Calculated properties

Task: estimate the rVV10 result for a substitutional As impurity at the Se site (site 3 of 4) in NbWS2Se2 [P3m1, #156] (1-in-16 replacement).
Answer: energy of substitution 1.48 eV